First-principles data

HSE gives an O vacancy near the interface of amorphous SiO2 on β-Ga2O3(010) (4.3 Å into the amorphous SiO2 from interface 1, at a site bonded to 2 Si) (remark: one site in one model; a metastable level; this method missed its lab check) a vertical level above valence band of β-Ga2O3 (charge +1 to 0) of 3.35 eV, an E_relax after vertical transition (+1 → 0) of 2.07 eV and a configuration-coordinate difference ΔQ between the +1 and 0 charge states of 2.6 amu^½ Å.